{"formula": "HfZrMoO6", "sg": "Cm", "xc": "HSE", "remark": "doubtful: it includes the strain energy of another functional's geometry", "E_mix (ref. Zr2MoO6 and Hf2MoO6, both C2/m) [meV per atom]": 0.478}